First-principles data

α-cristobalite SiO$_{2}$(101) surface with 4.9 single silanol groups per nm², surface O atom (bonded to Si, and to La of the adsorbate; accepting an H bond from O; 0.3 Å below the adsorbate-free surface's top heavy atom; one of 2 alike) beside the adsorbed product of the step La-O-H* + Hf(NMe2)4 → La-O-Hf(NMe2)3* + HNMe2 (earlier: LaCp3 binds at O-H and loses Cp as CpH, then H2O replaces the grafted group's Cp with OH, releasing CpH (twice)), coverage 0.61 per nm²; r²SCAN ΔSCF on r²SCAN+rVV10 geometries (remark: its lab check passed, but had no case like this; the product may have lower forms); core-level O 1s binding energy (from the vacuum level of the adsorbate-free surface, calibrated to one measured line): 535.88 eV; core-level O 1s binding-energy shift (relative to the substrate's own line): -2.09 eV; initial-state part of the O 1s shift (relative to the substrate's own line): -1.45 eV; final-state (screening) part of the O 1s shift (relative to the substrate's own line): -0.64 eV
hydroxyl-covered (0001) face of alpha-Al$_{2}$O$_{3}$ bearing 15.3 bridged OH groups per square nanometre, O atom (bonded to C and Hf; accepting an H bond from O; one of 3 alike) of intact adsorbed Hf(OMe)4, coverage 0.73 per nm²; HSE06 ΔSCF on r²SCAN+rVV10 geometries (remark: its lab check passed, but had no case like this); core-level O 1s binding energy (from the vacuum level of the adsorbate-free surface, calibrated to one measured line): 535.01 eV; core-level O 1s binding-energy shift (relative to the substrate's own line): 0.86 eV
bare Co(0001), O atom (bonded to H and C, and to Co of the surface) of intact adsorbed EtOH, coverage 1.19 per nm²; RPBE ΔSCF on r²SCAN+rVV10 geometries; core-level O 1s binding energy (from the Fermi level, calibrated to one measured line): 533.08 eV
hydroxylated monoclinic HfO2(-111), with 2.3 terminal OH and 2.3 bridging OH per nm², surface O atom (bonded to Hf, and to Ti of the adsorbate; accepting an H bond from O; level with the adsorbate-free surface's top heavy atom) beside the adsorbed product of the step O-H* + Ti(OiPr)4 → O-Ti(OiPr)3* + iPrOH, coverage 0.76 per nm²; HSE06 ΔSCF on r²SCAN+rVV10 geometries (remark: its lab check passed, but had no case like this; the product may have lower forms); core-level O 1s binding energy (from the vacuum level of the adsorbate-free surface, calibrated to one measured line): 535.09 eV; core-level O 1s binding-energy shift (relative to the substrate's own line): -0.11 eV
monoclinic HfO2(010) between TiN(001) electrodes with 3.7 more O per nm², O atom (bonded to 1 Ti at 1.82 Å and 1 Hf at 1.95 Å with an angle of 119°; 1.9 Å into the monoclinic HfO2(010) from the electrode's outer plane) in a stack; LAK ΔSCF on r²SCAN geometries (remark: atoms' shifts narrowly missed their lab check; one small model of the interface; the oxide's binding energies are probably too high); core-level O 1s binding energy (from the Fermi level, calibrated to one measured line): 530.00 eV